{"formula": "BaMnAs", "sg": "P4/nmm", "case": "on the lattice of BaMnP", "xc": "v2-sregTM", "calculated band gap [eV]": 0.00}
{"formula": "Ga8P7Sb", "sg": "I-42m", "case": "-0.8% biaxial strain in the (001) plane", "xc": "hybrid DFT (HSE06)", "calculated band gap [eV]": 1.84}
{"formula": "Al4SnSiTe2", "sg": "No. 82", "xc": "PET-OMAD-S+D3(BJ) (machine-learned potential)", "cell volume per atom [Å3/atom]": 27.1}
{"formula": "Mn6NiBi2", "sg": "P-62m", "case": "-1% biaxial strain in the (10-10) plane", "xc": "HSE03", "remark": "doubtful", "spin polarization near E_F [%]": 18.99}
{"formula": "C14H16Cl2N2O6", "sg": "No. 2", "case": "at 2 GPa", "xc": "HSE06+D3(BJ)", "calculated band gap [eV]": 2.43}
{"formula": "Mg2ZrHfN4", "sg": "P2/m", "xc": "DFT (r2SCAN)", "mass density [g/cm3]": 6.888, "average distance from each atom to its closest neighbor [Å]": 2.220, "unit cell dimension a [Å]": 5.435, "cell length b [Å]": 3.192, "c-axis lattice parameter [Å]": 5.530, "lattice parameter β (conventional cell) [°]": 109.8}
{"formula": "VMnGaC", "sg": "No. 164", "xc": "DFT (r2SCAN)", "magnetic moment per atom [μB per atom]": 0.61}
{"formula": "C16H15", "sg": "No. 2", "case": "at 0.5 GPa", "xc": "HSE06+D3(BJ)", "remark": "doubtful: the cell isn't fully relaxed", "calculated band gap [eV]": 1.57}